DFT results

When the Fe5Pt (11-20) surface in R-3m, No. 166 (3.9 Å thick film) is calculated with HSE (remark: not the ground state), the computed band gap is 0.00 eV.
When a (100) thin film of InP (indium monophosphide) (thickness: approx. 14 Å) is calculated with HSE, the computed band gap is 1.84 eV.
When a (001) thin film of BaNiGe (approximately 8 Å thick, indexed in the ordered unit cell, with Si on the outermost Ge sites) is calculated with HISS, the computed band gap is 0.00 eV.
We ran BLYP on the CsPtF6 (11-20) surface in R-3m, No. 166 (8.0 Å thick film) and found that its computed band gap is 0.00 eV.
When the K3F2Br (100) surface in Immm, No. 71 (6.4 Å thick film) is calculated with HSE, the computed band gap is 4.19 eV.
When the HfRhPtIn (100) surface in I-4m2, No. 119 (6.3 Å thick film) is calculated with GGA-PBEsol, the computed band gap is 0.00 eV.
We ran HSE on a (110) thin film of Sr4Mg3Zn2 (approximately 8 Å thick, indexed in the ordered unit cell, with Ga on the outermost Zn sites) and found that its computed band gap is 0.00 eV.
We ran HISS on a (100) thin film of Cu5Zn2Al (thickness ≈ 7 Å, indexed as {110} in the underlying tetragonal cell) and found that its computed band gap is 0.00 eV.
When the (110) surface of Sr2Sn2Bi in Cmmm (8.7 Å film) is calculated with vdW-DF, the computed band gap is 0.00 eV.
We ran r²SCAN on the Ta5W (010) surface in Cmmm, No. 65 (13.9 Å thick film) and found that its computed band gap is 0.00 eV.
We ran HSE on the Rb3BAs2 (110) surface in C2/c, No. 15 (6.5 Å thick film) and found that its computed band gap is 1.51 eV.
We ran HSE on the RhGa3 (100) surface in P42/mnm, No. 136 (6.5 Å thick film) and found that its computed band gap is 0.00 eV.
When the Ru4RhPt3 (110) surface in P4mm, No. 99 (9.5 Å thick film) is calculated with HSE, the computed band gap is 0.00 eV.
When Ba4Ag3Al in Pmm2, No. 25 is calculated with GGA-PBEsol, the computed band gap is 0.00 eV.
When BaGe7As6P6 in P-1, No. 2 is calculated with SCAN+rVV10, the computed band gap is 1.01 eV.
When Cd5ZnTe6 in P31m, No. 157 is calculated with HSE, the computed band gap is 1.60 eV.